First-principles data

Calculations on the Ca-Mg-Al compound CaMgAl4 (F-43m, no. 216) with DFT (r2SCAN) yield an a of 7.815 angstrom.
With MS1, we obtain for the (10-11) surface of Ti4C (R-3m) (10.3 Å film) a N(E) within ~0.2 eV of EF of 0.965 states/eV per atom.